First-principles data

According to WC, LaNi2Si (R-3m, #166) (remark: doubtful: the average over energy may be far from the value at the Fermi level itself, and can even change the other way) has a DOS near EF (about ±0.2 eV) of 0.720 states/eV per atom.
According to vdW-DF3-opt1, In5NP2As2 (R3m) (-2.4% biaxial strain in the (0001) plane) has an average volume per atom of 23.8 Å³/atom.